GGA-PBEsol gives neutral Vac(Pd) in PdAu₃Ag₅Sn₃ [P3m1, no. 156] (48 atoms per supercell) a density of states within about 0.4 eV of the Fermi level of 0.336 states/eV per atom.
HSE predicts that neutral Vac(Ba) (site 2 of 2) in Ba₂HfTe₄ [P2₁/m, no. 11] (28 atoms per supercell) has a calculated widest gap near the Fermi level of 2.132 eV and a calculated gap between filled and empty levels of 0.000 eV.